{"compound": "Cs6OTe2", "space_group": "P-3m1", "system": "at 0.5 GPa", "method": "DFT-PBEsol", "median optical transition energy E_med [eV]": 4.809}
{"compound": "Tl2HfBr5I", "space_group": "I4mm", "method": "rev-vdW-DF2", "median optical transition energy E_med [eV]": 5.517, "directional harmonic mean hole mass ⟨1/m_h*⟩⁻¹ [m_0]": 0.824}
{"compound": "beta-HgS", "system": "[110] axis strained uniaxially by +2.4%", "method": "HLE16", "median optical transition energy E_med [eV]": 3.780}
{"compound": "Tl2ZnF4", "space_group": "#139", "system": "+2% (001) biaxial strain, out-of-plane dimension fixed", "method": "DFT-r2SCAN", "median optical transition energy E_med [eV]": 7.824, "strain energy per atom [meV atom⁻¹]": 3.586, "avg. in-plane stress (+ = tension) [GPa]": 2.070}
{"compound": "Ag3HfF7", "space_group": "#160", "method": "DFT-r2SCAN", "remark": "doubtful: two programs disagree under PBEsol", "median optical transition energy E_med [eV]": 10.08}
{"compound": "Pb2HfTiO6", "space_group": "#123", "method": "TASK", "median optical transition energy E_med [eV]": 7.344}
{"compound": "ScB3N4", "space_group": "Amm2", "system": "Imm2 order", "method": "DFT-PBEsol", "median optical transition energy E_med [eV]": 4.400}
{"compound": "Sr2CaAsPO8", "space_group": "#160", "method": "DFT-r2SCAN", "median optical transition energy E_med [eV]": 11.61}